Computed values

amorphous SiO2 with 4.1 OH per 100 Å² of surface, reaction O-H* + Ru(EtCp)2 → O-Ru(EtCp)* + EtCpH (Ru(EtCp)2 = bis(ethylcyclopentadienyl)ruthenium) at a full inhibitor layer of trimethoxy(propyl)silane (bound by Si(nPr)(OMe)3 + H* → SiC5H13O2* + CH4O; 2.8 per nm²), less one molecule per cell,, 1.45 nm² cell, gas at 10 Pa | transition-state theory on ωB97M-V//r2SCAN+rVV10 (remark: not checked against measurements; one patch of a glass that a learned potential made; the slab has a lower form; with estimated vibrations) | Arrhenius Ea of the reaction from the adsorbed state at 250 °C: 2.60 eV | log k (base 10, k in s⁻¹) for the surface reaction from the adsorbed state at 250 °C: -14.0 | log10(k_−1/s⁻¹) for the reverse step at 250 °C: 4.7 | Arrhenius activation energy for desorption of the gaseous product at 250 °C: 1.13 eV | log10 of the rate coefficient for desorption of the gaseous product in s⁻¹ at 250 °C: 6.9 | log10 of the reaction probability at 250 °C: -24.4
a-Si3N4 with 4.3 NH2/nm² and 4.3 NH/nm², reaction N-H* + Hf(OiPr)4 → N-Hf(OiPr)3* + iPrOH (Hf(OiPr)4 = tetraisopropoxohafnium) at a full inhibitor layer of acetylacetone (enol) (bound by Hacac + NH2* → C5H7O2* + NH3; 3.4 per nm²), 1.16 nm² cell, gas at 10 Pa | transition-state theory on rev-vdW-DF2//r2SCAN+rVV10 (remark: not checked against measurements; crowded by its periodic images; from a constrained structure, not a true saddle; its edge-sharing tetrahedra may be unusually reactive; one patch of a glass that a learned potential made; the slab has a lower form; with estimated vibrations) | Arrhenius Ea of the reaction from the adsorbed state at 250 °C: 5.66 eV | log k (base 10, k in s⁻¹) for the surface reaction from the adsorbed state at 250 °C: -41.5
clean (110) facet of W, reaction HfCl4 → HfCl3* + Cl* at a full inhibitor layer of 1,2-ethanedithiol (bound by ethanedithiol → C2H4* + 2 S* + H2; 2.0 per nm²), less one molecule per cell,, 1.48 nm² cell, gas at 10 Pa | transition-state theory on r2SCAN+rVV10 (remark: not checked against measurements; from a constrained structure, not a true saddle; the inhibitors move aside, over an unknown barrier; with estimated vibrations) | Arrhenius Ea of the reaction from the adsorbed state at 250 °C: 0.16 eV | log10 of the first-order pre-exponential factor for reaction of the adsorbed species in s⁻¹ at 250 °C: 13.1 | log k (base 10, k in s⁻¹) for the surface reaction from the adsorbed state at 250 °C: 11.6 | log10(k_−1/s⁻¹) for the reverse step at 250 °C: 12.5 | log10 of the forward rate per site in s⁻¹ at 250 °C, ignoring the reverse reaction: 4.1
clean (110) facet of Mo, reaction MoCp2H2 → C10H11Mo* + H* (by C-H scission; MoCp2H2 = bis(cyclopentadienyl)dihydridomolybdenum) at a full inhibitor layer of acetylacetone (enol) (bound by Hacac → C5H7O2* + ½ H2; 3.3 per nm²), 1.54 nm² cell, gas at 10 Pa | transition-state theory on rev-vdW-DF2//r2SCAN+rVV10 (remark: not checked against measurements; a higher saddle may lie on the way; with estimated vibrations) | Arrhenius Ea of the reaction from the adsorbed state at 250 °C: 3.52 eV | log k (base 10, k in s⁻¹) for the surface reaction from the adsorbed state at 250 °C: -22.0 | log10 of the reaction probability at 250 °C: -35.1
amorphous Al2O3 with 7.2 OH per 100 Å² of surface, reaction [C4H10O3Si]H* + MoO2Cl2 → [C4H10O3Si]MoO2Cl* + HCl at a full inhibitor layer of butyltrihydroxysilane (bound by Si(nBu)(OH)3 + OH* → SiC4H11O3* + H2O; 3.6 per nm²), 1.11 nm² cell, gas at 10 Pa | transition-state theory on HSE06-D3(BJ)//r2SCAN+rVV10 (remark: not checked against measurements; an unconfirmed saddle; one patch of a glass that a learned potential made; the slab has a lower form; with estimated vibrations) | Arrhenius Ea of the reaction from the adsorbed state at 400 °C: 0.87 eV | log k (base 10, k in s⁻¹) for the surface reaction from the adsorbed state at 400 °C: 6.7 | log10 of the reaction probability at 400 °C: -4.9
bare TiN(100), reaction InMe3 → InMe2* + Me* (InMe3 = trimethylindium), 1.16 nm² cell, gas at 10 Pa | transition-state theory on rev-vdW-DF2//r2SCAN+rVV10 (remark: this method missed its lab check on sticking probabilities; a structure isn't fully relaxed) | Arrhenius Ea of the reaction from the adsorbed state at 250 °C: 0.62 eV | log k (base 10, k in s⁻¹) for the surface reaction from the adsorbed state at 250 °C: 7.0 | log10(k_−1/s⁻¹) for the reverse step at 250 °C: 9.9 | log10 of the forward rate per site in s⁻¹ at 250 °C, ignoring the reverse reaction: 3.1
clean (0001) facet of Ru, reaction Hf(NMe2)4 → C8H23HfN4* + H* (by C-H scission; Hf(NMe2)4 = tetrakis(dimethylamido)hafnium) at a full inhibitor layer of hexanethiol (bound by HexSH → C6H13S* + ½ H2; 5.7 per nm²), 1.57 nm² cell, gas at 10 Pa | transition-state theory on optB88-vdW//r2SCAN+rVV10 (remark: not checked against measurements; from a constrained structure, not a true saddle; with estimated vibrations) | Arrhenius Ea of the reaction from the adsorbed state at 250 °C: 7.55 eV | log k (base 10, k in s⁻¹) for the surface reaction from the adsorbed state at 250 °C: -64.1 | log10 of the reaction probability at 250 °C: -77.8
clean (111) facet of Cu, reaction HfCp(NMe2)3 → C11H22HfN3* + H* (by C-H scission; HfCp(NMe2)3 = (cyclopentadienyl)tris(dimethylamido)hafnium) at a full inhibitor layer of 1-octanethiol (bound by OctSH → C8H17S* + ½ H2; 6.1 per nm²), less one molecule per cell,, 1.48 nm² cell, gas at 10 Pa | transition-state theory on rev-vdW-DF2//r2SCAN+rVV10 (remark: not checked against measurements; a lower path may exist; a surface atom is drawn up, over an unknown barrier; from a constrained structure, not a true saddle; with estimated vibrations) | Arrhenius Ea of the reaction from the adsorbed state at 250 °C: 5.78 eV | log k (base 10, k in s⁻¹) for the surface reaction from the adsorbed state at 250 °C: -42.9 | log10 of the reaction probability at 250 °C: -58.2
amorphous HfO2 with 6.7 OH per 100 Å² of surface, reaction O-H* + APTES → O-Si(OEt)2(C3H8N)* + EtOH (APTES = (3-aminopropyl)triethoxysilane), 1.19 nm² cell, gas at 10 Pa | transition-state theory on r2SCAN+rVV10 (remark: this method missed its lab check on sticking probabilities; one patch of a glass that a learned potential made; with estimated vibrations) | Arrhenius Ea of the reaction from the adsorbed state at 250 °C: 0.88 eV | log10 of the first-order pre-exponential factor for reaction of the adsorbed species in s⁻¹ at 250 °C: 11.7 | log k (base 10, k in s⁻¹) for the surface reaction from the adsorbed state at 250 °C: 3.3 | log10(k_−1/s⁻¹) for the reverse step at 250 °C: 1.7 | log10 of the reaction probability at 250 °C: 0.0
amorphous WO3 with 4.1 OH per nm² (a model of tungsten's native oxide), reaction O-H* + Ru(tmm)(CO)3 → O-Ru(CO)3(tmm·H)* (Ru(tmm)(CO)3 = tricarbonyl(trimethylenemethane)ruthenium) at a full inhibitor layer of trimethoxy(propyl)silane (bound by Si(nPr)(OMe)3 + H* → SiC5H13O2* + CH4O; 2.0 per nm²), 1.46 nm² cell, gas at 10 Pa | transition-state theory on rev-vdW-DF2//r2SCAN+rVV10 (remark: not checked against measurements; a structure isn't fully relaxed; an upper limit; from a constrained structure, not a true saddle; one patch of a glass that a learned potential made; other bonds change too; the true top may be higher; with estimated vibrations) | Arrhenius Ea of the reaction from the adsorbed state at 250 °C: 1.59 eV | log k (base 10, k in s⁻¹) for the surface reaction from the adsorbed state at 250 °C: -2.3 | log10 of the reaction probability at 250 °C: -16.3